Computed values

According to LDA on r2SCAN+rVV10 geometries, a wurtzite AlN(0001) thin-film capacitor with its top and bottom Al(111) electrodes shorted together (8 cation planes thick, fcc Al strained to fit the film, abrupt single-domain model, polarized from bottom to top, with one N vacancy in the layer of cation plane 4 from the bottom, one per 58 Å², neutral cell) (remark: not checked against measurements; an electrode reconstructed) has an energy of vacancy formation (uncorrected, N2 reservoir at 0 K) of 5.81 eV.

At the r2SCAN+rVV10 level, a wurtzite-type Al0.67Sc0.33N(0001) capacitor with Ti-terminated TiN(111) electrodes at zero bias (8 cation planes thick, ordered alloy with zigzag chains of the rarer cation, rock-salt TiN strained to fit the film, abrupt single-domain model, polarized from bottom to top, with one N vacancy in the layer of cation plane 4 from the bottom, one per 55 Å², neutral cell) (remark: not checked against measurements; the electrode is strained by up to 5.6%) shows an energy of vacancy formation (uncorrected, N2 reservoir at 0 K) of 4.97 eV, a Bader electron transfer from the defect to the bottom electrode atoms of 0.22 and a number of electrons donated by the defect to the top electrode's own atoms (Bader analysis) of -0.01.

According to PBEsol on r2SCAN+rVV10 geometries, a wurtzite Al0.67Sc0.33N(0001) thin-film capacitor with its top and bottom Al(111) electrodes shorted together (8 cation planes thick, ordered alloy with zigzag chains of the rarer cation, fcc Al strained to fit the film, abrupt single-domain model, polarized from bottom to top, with one N vacancy in the layer of cation plane 5 from the bottom, one per 55 Å², neutral cell) (remark: not checked against measurements; an electrode reconstructed) has an energy of vacancy formation (uncorrected, N2 reservoir at 0 K) of 4.43 eV.